| Formula | Theory | Result |
|---|---|---|
| Sn-doped Al32Ga14B2N48 | VASP (PBEsol, Makov-Payne) | (+/−) depth -0.163 eV; correlation energy U 0.431 eV; optical ionisation energy 1.19 eV |
| carbon-doped Al32Ga16N48 subjected to −2% strain | VASP (PBEsol, Makov-Payne) | (+/−) depth 0.291 eV; optical ionisation energy 1.83 eV |
| C in Al16Ga28In4N48 at +2% strain | VASP (PBEsol, Makov-Payne) | (+/−) depth -0.560 eV; correlation energy U 1.19 eV; optical ionisation energy 0.303 eV |
| Sn-doped Al35Ga10In3N48 | VASP (PBEsol, Makov-Payne) | (+/−) depth -0.114 eV; correlation energy U 0.318 eV; optical ionisation energy 1.23 eV |
| O-doped Al48N48 | HSE (32% exact exchange) with Kumagai-Oba charge correction | (+/−) depth 0.651 eV; correlation energy U -0.374 eV; optical ionisation energy 2.41 eV |
| Sn-doped Al25Ga22In1N48 | HSE (32% exact exchange) with Kumagai-Oba charge correction | (+/−) depth 0.229 eV; correlation energy U -0.301 eV; optical ionisation energy 1.75 eV |
| sulfur-doped Al38Ga10N48 subjected to −1% strain | VASP (PBEsol, Makov-Payne) | (+/−) depth -0.435 eV; optical ionisation energy 0.386 eV |
| Sn-doped Al32Ga12In4N48 | VASP (PBEsol, Makov-Payne) | (+/−) depth -0.296 eV; correlation energy U 0.674 eV |